Computed values

Crystal  Case  Theory  Remark  Force constant k of the Zn–Si stretch (2 nearest Si atoms) [eV/Å²]  k_stretch(Zn–Si) for the 3rd–4th nearest Si [eV/Å²]
4H-SiC  Zn(C) center, 4H, hexagonal C site, charge state -1, 1 unpaired electron  DFT-PBEsol  rough, as its electronic state depends on the k-points; sensitive to a small gap between the defect's levels  13.9  13.1